DFT results

Substitutional Ga on the Ge site (6-fold site) in titanite-type CaGe₂O₅ [C2/c] (1 out of 8) was studied in PBEsol (remark: doubtful: the cells may differ in a second way, such as a distortion that only some of them made, so their differences needn't come from the stated change), where its calculated largest energy gap near the Fermi level equals 2.768 eV. La substituting for Ca in Ba2CaSeO6 [Fm-3m] (1 in 4) was studied in vdW-DF-C09, where its calculated largest energy gap near the Fermi level equals 1.294 eV and its calculated energy of the lowest unoccupied state relative to the highest occupied state equals 0.000 eV. A neutral P vacancy (site 2 of 2) in Al7P4As3 [P1] (28-atom cell) was studied in GW (G0W0@r2SCAN), where its calculated largest energy gap near the Fermi level equals 0.690 eV and its calculated energy of the lowest unoccupied state relative to the highest occupied state equals 0.509 eV. In₃Ga₆As₈Te [Cm] (dopants close together) was studied in HSE06, where its calculated largest energy gap near the Fermi level equals 0.479 eV and its calculated energy of the lowest unoccupied state relative to the highest occupied state equals 0.000 eV. Within PBEsol, substitutional Mn on the Cd site in cadmium silicon phosphide chalcopyrite (1 out of 10) is found to have a calculated largest energy gap near the Fermi level of 0.805 eV and a calculated energy of the lowest unoccupied state relative to the highest occupied state of 0.805 eV. Experimentally, undoped CdSiP2 (chalcopyrite, I-42d) has a band gap of 2.2 eV (298 K). Within N12-SX, LaAs₅ [P2₁/m] is found to have a calculated largest energy gap near the Fermi level of 0.226 eV and a calculated energy of the lowest unoccupied state relative to the highest occupied state of 0.226 eV. Within HSE06, a neutral Ti-on-In antisite (site 1 of 2) in CaIn2TiO6 [R3] (40-atom cell) is found to have a calculated largest energy gap near the Fermi level of 4.247 eV, a calculated energy of the lowest unoccupied state relative to the highest occupied state of 0.126 eV, a total magnetization of the cell of 1 μ_B and a maximum local spin moment of 0.391 μ_B. Within HSE06, Cd substituting for In (site 1 of 5) in In5Ga2P6As [Cm] (20% Cd) is found to have a calculated largest energy gap near the Fermi level of 1.285 eV and a calculated energy of the lowest unoccupied state relative to the highest occupied state of 0.000 eV.